First-principles data

La-Ru-In compound La3RuIn (P-1); r2SCAN meta-GGA; number of electrons in occupied 5d states per La atom 2.2; band center ε_5d − E_F of occupied La states -1.70 eV; number of electrons in occupied 4f states per La atom 0.2; band center ε_4f − E_F of occupied La states -1.52 eV; number of electrons in occupied 4d states per Ru atom 7.3; band center ε_4d − E_F of occupied Ru states -2.28 eV
Sc-Ni-Ga compound Sc2NiGa2 (Amm2); r2SCAN meta-GGA; elastic stiffness constant C44 60.3 GPa; elastic stiffness constant C55 32.4 GPa; elastic stiffness constant C66 66.6 GPa
La4AuAsTe2 (P2/m); r2SCAN+rVV10; free-carrier plasma frequency 2.07 eV; Fermi velocity v_F (rms) 2.72 ×10⁵ m/s; ρ_0λ product 33.6 ×10⁻¹⁶ Ω m²; lowest plasma frequency ω_p 1.80 eV; max. plasma freq. 2.32 eV; ρλ product along the best axis 27.0 ×10⁻¹⁶ Ω m²
francium yttrium fluoride FrY3F10 (Fm-3m); r2SCAN meta-GGA; energy spacing of the two uppermost valence bands 0.00 eV
cesium uranium hafnium oxide Cs2U3HfO12 (R-3m); r2SCAN shifted to the HSE06 gap with spin–orbit coupling; refractive index extrapolated to infinite wavelength 1.96; high-frequency dielectric constant ε_∞ 3.84; real refractive index (589 nm) 2.02; double refraction at long wavelengths 0.003; optical birefringence at 589 nm 0.015; V-number 22
PrFe4As12 (Im-3); r2SCAN meta-GGA; net non-4f magnetic moment 0.95 μB per formula unit; magnetization μ₀M without 4f moments 0.039 T; percent spin polarization at the Fermi level excluding 4f moments -96
Mg5Te4Se (P3m1); HSE06 hybrid DFT; theoretical VBM–CBM gap 2.71 eV
indium vanadium oxide InV3O8 (P1); HSE06 hybrid DFT; theoretical VBM–CBM gap 2.31 eV